Computed values

formula; symmetry; case; functional; remark; result
θ-CuGa2; -; Pt replacing Cu (PtCu), 25% Pt-doped, under -0.75% (001) epitaxial strain; DFT-PBEsol; -; density of states within about 0.4 eV of the Fermi level 0.262 states/eV per atom
polar orthorhombic HfO2(100); Pca2_1; 5.2-Å-thick slab; DFT-PBE; -; ionization potential 7.18 eV
VO2(B); -; (001) facet, 18.5-Å-thick slab; revPBE; doubtful: it includes the strain energy of another functional's geometry; surface energy 0.31 J/m2
Si3As3N(0001); P6_3/m; 3.8-Å-thick slab; PET-MAD-S 1.6 (machine-learned potential); -; surface energy 0.09 J/m2
thortveitite (Sc2Si2O7); -; Mg replacing Sc (MgSc), x_Mg = 25%; DFT-PBEsol; -; "theoretical widest gap near the Fermi level 4.443 eV; theoretical gap between filled and empty levels 0.000 eV"
3C-SiC(110); F-43m; 15.5 Å layer with hydrogen surface passivation; HSE06@PBE; -; ionization potential 5.65 eV
cubic YSn3(111); -; 8.1-Å-thick slab; PET-OMAD-S (machine-learned potential); -; surface energy 0.48 J/m2
Ta7Nb; Im-3m; neutral Ta-on-Nb antisite, 32-atom cell; DFT-PBE; -; density of states within about 0.4 eV of the Fermi level 1.304 states/eV per atom
rocksalt BaS(001); -; 16.1-Å-thick slab; DFT-PBE; -; surface energy 0.31 J/m2
Ti2TaNbRu4; R-3m; -; vdW-DF-cx; -; density of states within about 0.4 eV of the Fermi level 1.163 states/eV per atom
AlIn; P4/mmm; -; DFT (LDA); doubtful: it includes the strain energy of another functional's geometry; formation energy 0.16 eV/atom
ScSn3; P63/mmc; -; PET-OMAD-S (machine-learned potential); -; volume 23.8 Å³/atom
AgGaO2; P3m1; neutral Ga-on-Ag antisite, 36-atom cell, from the pure elements; SevenNet-l3i5 (machine-learned potential); -; formation energy -2.95 eV
AlGa2B3N6; Cm; (010) surface, 12.9 Å film; HSE03; doubtful: the cells may differ in a second way, such as a distortion that only some of them made, so their differences needn't come from the stated change; theoretical smallest direct gap 2.746 eV
Ga3PAsSb; P3m1; neutral Ga on the As site (GaAs), cell size N_atoms = 24; revPBE; -; density of states within about 0.4 eV of the Fermi level 0.205 states/eV per atom
zircon-type YAsO4(110); -; 10.0-Å-thick slab; HSE06@PBE; -; ionization potential 8.91 eV